[optB88-vdW] Au5CuSn6 in P-31m, (11-20) surface, 11.2 Å film (remark: doubtful: it includes the strain energy of another functional's geometry): E_surf = 0.89 J/m²
[DFT-PBEsol] As4 P1 Sn5 (100) surface in I4/mmm, 6.0-Å-thick slab (remark: doubtful: the cell's symmetry or starting geometry may have kept it from a lower structure): E_surf = 0.71 J/m²
[DFT-HSE06] La1 Mg1 N1 O1 (100) surface in Pca2₁, 8.5-Å-thick slab: E_surf = 0.78 J/m²
[MS0] Al5 Ni1 (101̄0) surface in P3̄m1, 7.3-Å-thick slab (remark: doubtful: it includes the strain energy of another functional's geometry): E_surf = 1.08 J/m²
[DFT-HSE06] α-PbCl2-type manganese(II) fluoride (001) surface, 10.3-Å-thick slab (remark: not the ground state; doubtful: the cells may differ in a second way, such as a distortion that only some of them made, so their differences needn't come from the stated change): E_surf = 0.10 J/m²
[PET-OMat-S (machine-learned potential)] Ni2AgAl3 in P3m1, (11-20) surface, 5.6 Å film: E_surf = 1.24 J/m²
[WC] Zr4NO in I41md, (110) surface, 8.0 Å film (remark: doubtful: it includes the strain energy of another functional's geometry): E_surf = 2.60 J/m²
[DFT-r2SCAN] Au5 Cu4 Ge1 (110) surface in P4/mmm, 8.8-Å-thick slab: E_surf = 1.02 J/m²